With SevenNet-0 (machine-learned potential), we obtain for Al3GaTiO8 (Cm) a formation energy of -2.82 eV/atom. Calculations on NbWB₂ (Amm2, no. 38) with DFT (r2SCAN) yield an electron-phonon coupling constant λ of 0.536 and an electrons' mean free path at 300 K of 7.718 nm.